First-principles data

GeSi5 (010) (P21/m), 3.9 Å film, hydrogen-capped by DFT (PBEsol) => E_vac − E_VBM 5.03 eV
CoPt3 (111) (Pm-3m), 6.6 Å film by optB88-vdW => WF 5.45 eV
TaNiGe (001) (Pnma), 10.7 Å film by HSEsol => calculated energy gap 0.00 eV
HfPt6Ag (P4/mmm), neutral antisite Ag on the Hf sublattice (AgHf), 32-atom cell, from the pure elements by DFT (r2SCAN) => energy of formation 4.96 eV
Sr2OPo (P4/nmm), neutral Sr vacancy (VSr) (10-fold site), 32-atom cell, from the pure elements by LAK (remark: doubtful: it includes the strain energy of another functional's geometry) => energy of formation 5.47 eV
Fe8Co7Ni (Fmmm), Ru on the Co site (RuCo) (site 1 of 4), 1 in 14 by DFT (PBEsol) => average DOS within approximately ±0.4 eV of the Fermi level 0.950 states/eV per atom, spin polarization around the Fermi energy -58.81 %, M_tot per cell 68.58 μ_B, maximum site-projected spin moment 2.777 μ_B
CdSn4Te5 (001) (I4/mmm), 15.5 Å film by BEEF-vdW => average DOS within approximately ±0.2 eV of the Fermi level 0.142 states/eV per atom
SnPt2Se6 (P-31m), freestanding sheet, 1 layer by r2SCAN+D3(BJ) (remark: doubtful) => hole conductivity effective mass (directional harmonic mean) 0.697 m_0